PtCoO<sub>2</sub>(0001) [R-3m] on Ba<sub>3</sub>V<sub>2</sub>O<sub>8</sub>(0001) [R-3m] | r²SCAN+rVV10 | closest atomic contact across the interface 2.16 angstrom | interface dipole potential 4.57 eV
TiN(001) on ZrO2-ended BaZrO3(001) (cubic perovskite structure) | r²SCAN+rVV10 with HSE06 band edges | Φ<sub>Bn</sub> 0.926 eV
intermetallic ThNi<sub>4</sub>Al (Cmmm, #65), (221) surface, spin-restricted | r2SCAN | E<sub>surf</sub> 1.90 J m⁻²
Fe(110) on ZnO(10−10) (wurtzite structure) | r²SCAN+rVV10 with HSE06 band edges | Φ<sub>Bn</sub> -0.0826 eV
I4/mmm In(101) on Fm-3m Li2S(111) | r²SCAN+rVV10 | closest atomic contact across the interface 3.00 angstrom | interface dipole potential 1.08 eV
Ge/ZnCdS (Zn fraction 0.5) interface, coherently strained to (110)-oriented Ge | HSE06 + SOC (remark: this method failed a lab check: barrier for electrons) | CBO (Zn<sub>0.5</sub>Cd<sub>0.5</sub>S − Ge) -0.206 eV
WC(10-10) [P-6m2] on Mo<sub>2</sub>N(101) [I4<sub>1</sub>/amd], lattice match 4 | r²SCAN+rVV10 | W<sub>sep</sub> 5.36 J m⁻² | closest atomic contact across the interface 1.93 angstrom | contact potential difference V<sub>CPD</sub> 1.78 eV
Tl<sub>2</sub>Ge<sub>2</sub>O<sub>7</sub> (C2/m, #12), (001) surface | r2SCAN | E<sub>surf</sub> 0.71 J m⁻²
W4Mn3Fe5 (P-6m2) | r2SCAN | K<sub>0</sub> 213 GPa
2D heterostructure PtS<sub>2</sub>/GaS | HSE06 with r²SCAN's spin-orbit shift | calculated E<sub>g</sub>(GaS) 3.30 eV | calculated E<sub>g</sub>(PtS<sub>2</sub>) 2.62 eV
Ba(110) bonded to TiC(001) | r²SCAN+rVV10 | W<sub>sep</sub> 1.46 J m⁻² | work of adhesion W<sub>ad</sub> (at most 2γ_metal) 0.798 J m⁻² | angle of contact 0 ° | equilibrium interface separation d<sub>eq</sub> 2.66 angstrom
Hf<sub>4</sub>Ta<sub>2</sub>AlC<sub>5</sub> (hafnium tantalum aluminum carbide) (P-3m1, #164) | r2SCAN | theoretical density 12.08 g/cm^3 | E<sub>compound</sub> − E<sub>competing</sub> phases 46 meV atom⁻¹ | cohesive energy E<sub>c</sub> 7.80 eV per atom | DOS(E<sub>F</sub>) 0.24 per eV per atom